PBE predicts that a nanosheet of WV2S6 has a magnetization M of 0.0 μB per atom.